Simulation summary

We ran HSE06 on GdTeSe2O (P4/nmm) (+2.4% shear strain between [100] and [001]) and found that its theoretical band gap is 0.00 eV.
We ran HSE06 on hexagonal La-Ni-Cu compound LaNi3Cu2 (P6/mmm) ((0001) biaxial strain, ε = +2.4%) and found that its theoretical band gap is 0.00 eV. Experimentally, unstrained LaNi3Cu2 (Haucke compound, P6/mmm) has a band gap of 0 eV (a metal, no gap).
When trigonal Cs2KCl3 (cesium potassium chloride) (P-3m1) is calculated with GW (G₀W₀@HSE06), the theoretical band gap is 7.92 eV.
When Na6H4IBr (C2/m) is calculated with DD-r2SCANH, the theoretical band gap is 5.23 eV.
When ZrTi5N6 (P4/mmm) is calculated with HSE06, the theoretical band gap is 0.00 eV.
When trigonal Ga3AlN4 (gallium aluminum nitride) (P3m1) ((0001) biaxial strain, ε = +1.2%) is calculated with DD-r2SCANH, the theoretical band gap is 4.01 eV. In the lab, Al0.25Ga0.75N (alloy, amorphous) shows an optical gap of 4.1 eV (film, from transmission cutoff near 300 nm, UV-visible transmission).
We ran PBE0-1/3 on orthorhombic In5O2P3S (Pmm2) and found that its theoretical band gap is 1.56 eV.
When tetragonal Hg2P4SiSn (I-4) is calculated with vdW-DF-C09, the theoretical band gap is 0.51 eV.
We ran HSE12s on rhombohedral Sr-Au-Al compound SrAu2Al (R-3m) (in the SrPt2Al lattice) and found that its theoretical band gap is 0.00 eV.
We ran r2SCAN on Al6P5As (P-4m2) and found that its theoretical band gap is 1.78 eV.
When rhombohedral ScY2AlN4 (scandium yttrium aluminum nitride) (R-3m) is calculated with LDA, the theoretical band gap is 0.18 eV.
When monoclinic Cs3RbAu2P2 (cesium rubidium gold phosphide) (Pm) ((001) biaxial strain, ε = +3%) is calculated with HSE06, the theoretical band gap is 1.46 eV.
When rhombohedral NaSeTeY (R3m) is calculated with DD-RSH-CAM, the theoretical band gap is 2.25 eV.
When SnGe2S6 (C2/c) is calculated with GW (G₀W₀@r2SCAN), the theoretical band gap is 3.27 eV.
When tetragonal Al2Se2Te (I41md) (-1.5% [100] uniaxial strain) is calculated with WC, the theoretical band gap is 2.41 eV.
We ran HSE06 on Sc4MgZn3Sn4 (Imm2) and found that its theoretical band gap is 0.00 eV.
We ran optB88-vdW on CaCN2 (P63/mmc) and found that its theoretical band gap is 3.41 eV.
We ran HSE06 on rhombohedral BeHgZn2S4 (beryllium mercury zinc sulfide) (R3m) and found that its theoretical band gap is 2.03 eV.
We ran LDA on trirutile Bi2MgO6 ((001) biaxial strain, ε = -0.5%) (remark: doubtful: the k-points may have missed a band edge, or a crossing of bands) and found that its theoretical band gap is 0.18 eV. Experiment gives unstrained Bi2MgO6 (P42/mnm) an optical gap of 1.61 eV (diffuse reflectance).
We ran optB88-vdW on BaCa2LaCu (P4/mmm) and found that its theoretical band gap is 0.00 eV.
When Ru7Ir (P-6m2) is calculated with HSE06, the theoretical band gap is 0.00 eV.
We ran LDA on YClBr2 (C2/m) (+2.25% biaxial strain in the (001) plane) and found that its theoretical band gap is 3.71 eV.
When Ga3AlP2Sb2 (P3m1) (on the lattice of Ga3AlAs2Sb2) is calculated with LDA, the theoretical band gap is 0.00 eV.
We ran LDA on rhombohedral ZnHfO3 (zinc hafnium oxide) (R-3) and found that its theoretical band gap is 3.88 eV.